Zn<sub>2</sub>OS (Pmmn) by LDA -> volume 13 Å³ per atom